First-principles data

| Crystal | Symmetry | System | Functional | Remark | Result | measured |
|---|---|---|---|---|---|---|
| FeNiAl5 | Amm2 | (010) surface, no spin | DFT (r2SCAN) | - | surface energy 1.6 J/m2 | - |
| CaCu$_2$O$_8$V$_2$ | P$\bar{1}$, No. 2 | - | r2SCAN+U | - | shear modulus 34 GPa; Young's modulus 88 GPa | - |
| O$_3$Sc$_2$ | R$\bar{3}$c, No. 167 | wavelength: 589 | hybrid DFT (HSE06) | - | refractive index at 589 nm on HSE06's bands 1.98; birefringence at 589 nm on HSE06's bands 0.054 | - |
| Br$_2$ClINb | Immm, No. 71 | - | r2SCAN+rVV10 | - | density 4.55 g/cm³; energy above competing phases 25 meV/atom; cohesive energy 3.54 eV/atom | - |
| tetragonal Fe3B | I-4 | - | phonons alone in PBEsol, with the spins held in order, at 300 K | relaxed again into space group I-42m | phonon-limited mean free path of electrons at 300 K 3.0 nm; phonon-limited resistivity at 300 K 80.33 μΩ cm | - |
| tetragonal CdMoTeO6 (cadmium telluromolybdate) | No. 113 | - | DD-r2SCANH with spin-orbit coupling | - | calculated band gap 5.1 eV | band gap 3.59 eV (tetragonal) |
| HfO$_6$Sr$_4$ | R$\bar{3}$c, No. 167 | - | an optimally tuned hybrid (PBE-based) | - | tuned share of exact exchange at short range 26.5 %; spread of the Wannier function that it's tuned on 1.33 Å² | - |
| Zn3Al2O6 | R3m | - | DFT (r2SCAN) | - | lattice thermal conductivity in its best direction at 300 K by the Boltzmann equation in r2SCAN 16.10 W/(m K) | - |